We ran r2SCAN+rVV10 on the neutral point defect Y_i in Chevrel-phase Mo6YSe8 (30 atoms/cell) and found that its DOS within ~0.4 eV of EF is 0.210 states/eV per atom. We ran GGA-PBEsol on the point defect Sn_Ni in NiInO3 [R3c, No. 161] (1 out of 8) and found that its largest atomic spin magnetic moment is 1.189 μ_B. When Be2SrP2 [I4/mmm, No. 139] is calculated with mTASK, the electron effective mass m* is 0.27 m_e. When the point defect S_O (next to 2 Sb) in AlBa3Sb2O9 [P-3m1, No. 164] (1 out of 18) is calculated with HSE, the ΔE_sub is 3.71 eV. We ran rev-vdW-DF2 on a (001) surface slab of PbCl2 (plumbous chloride) (~9 Å thick, outermost Cl replaced by F) and found that its valence band maximum below the vacuum level is 6.60 eV. We ran DD-PBE0 on Pt substituting for Si (site 1 of 2) in SiO2 [P212121] (12.5% Pt) (remark: doubtful) and found that its theoretical largest eigenvalue gap in the neighborhood of the Fermi level is 4.912 eV. Experimentally, undoped SiO2 (amorphous) has a band gap of 8.8 eV (photoconductivity threshold taken as the gap). When AuPtNi3Sc [R3m, No. 160] is calculated with GGA-PBEsol (remark: doubtful: the cell and its end members may not have kept one structure), the mixing energy relative to ScNi4Au and ScPt4Au in the F-43m structure is -41.99 meV/atom. When MoCuAl4 [P4/mmm] is calculated with GGA-PBEsol, the lowest zone-centre optic mode frequency (negative when imaginary) is 150.0 cm⁻¹. We ran HSE on a (11-20)-oriented ZnSrOTe surface [P6_3mc, No. 186] (d_slab = 6.2 Å) and found that its valence band maximum below the vacuum level is 5.33 eV. We ran PET-MAD-S 1.6 (machine-learned potential) on the neutral point defect Ru_Ti (site 3 of 3) in Ru6NbTa2Ti3 [P4mm, No. 99] (24-atom supercell, elemental reference states) and found that its defect formation energy is 2.38 eV. When the point defect Ag_Ti in anti-CdI2-type dititanium monoxide (1 out of 18) is calculated with AM05, the DOS within ~0.4 eV of EF is 0.526 states/eV per atom. When a (11-20)-oriented MoCrCN surface [P-3m1, No. 164] (d_slab = 6.9 Å) is calculated with GGA-PBEsol, the work function is 4.27 eV. When the neutral point defect O_i in HgCd5Se4Te2 [P3m1, No. 156] (36-atom supercell, elemental reference states) is calculated with GGA-PBEsol, the defect formation energy is -0.28 eV. When a neutral Se vacancy (site 4 of 6) in BaB2SiSe6 [P1] (30-atom cell, from the pure elements) is calculated with HSE (remark: doubtful: it includes the strain energy of another functional's geometry), the defect formation energy is 2.40 eV. When the (111) surface of Rh6Al2B [Fm-3m] (9.0 Å film) is calculated with optB88-vdW (remark: doubtful: it includes the strain energy of another functional's geometry), the specific surface energy is 2.03 J m-2. When Al3B4N6As [R3m] is calculated with vdW-DF, the DOS within ~0.4 eV of EF is 0.053 states/eV per atom.